First-principles data

formula & space group & case & method & EA [eV] \\
\hline
CuSi2P3 & Cc & (010) slab, outermost layer CuSiP2, subsurface Si2P2, from the bulk band edges & r2SCAN meta-GGA & 4.38 \\
nickel orthogermanate & Fd-3m & (111) slab, outermost layer half a layer of Ni, subsurface 4 O, from the bulk band edges & r2SCAN+U & 2.04 \\
tetragonal strontium magnesium tungstate & - & (100) slab, outermost layer O, subsurface O, from the bulk band edges & r2SCAN meta-GGA & 3.11 \\
C4H5LiO2 & C2/c & (100) slab, outermost layer H, subsurface HC, from the bulk band edges & HSE06 hybrid DFT & 1.17 \\